{"formula": "ReSSe", "sg": "P-3m1", "xc": "r2SCAN+D3(BJ)", "density of states within about 0.2 eV of the Fermi level [states/eV per atom]": 0.738}